LiErSn in #186 / r2SCAN / compression modulus 59 GPa
C6H16CdN2O11 in #15 / r²SCAN+rVV10 / compression modulus 21 GPa
Sc2Pt2Ga in #71 / r2SCAN / compression modulus 141 GPa
Ba2La2Ge4O13 in #15 / r2SCAN / compression modulus 72 GPa